crystal  symmetry  case  theory  lowest optical phonon at the zone centre (negative if imaginary) [cm⁻¹]
InGaSSe  -  sheet, -1.5% biaxial strain in its plane  DFT-PBE  50.87
AgAlSeS  I2$_{1}$2$_{1}$2$_{1}$  -3% biaxial strain in the (001) plane, other dimensions held  DFT-PBEsol  -32.42
WMoTe$_{4}$  P-6m2  -  optB88-vdW  19.06
Zn4HgTe5  Imm2  -  Stillinger-Weber (force field)  40.29
SiGe  P3m1  +2% uniaxial strain along [0001], other dimensions held  GFN1-xTB (tight binding)  57.43
Sc$_{2}$ZnPb  P4/mmm  +3% uniaxial strain along [100]  DFT-PBEsol  87.62
Zn$_{2}$SeTe  R3m  -  DFT-PBEsol  45.76
YPb$_{2}$TaO$_{6}$  Amm2  +4.5% uniaxial strain along [010], other dimensions held  DFT-PBE  37.33
Na$_{2}$AlBC$_{2}$  P-6m2  -  PET-MAD-S 1.6 (machine-learned potential)  109.2
Sr2ScNbO6  Pmm2  -  MACE-MPA-0 (machine-learned potential)  -115.4
Bi$_{2}$Te$_{3}$  -  ultrathin sheet  DFT-PBE  34.02
dhcp Al  P6$_{3}$/mmc  at 3 GPa  DFT (r2SCAN)  106.1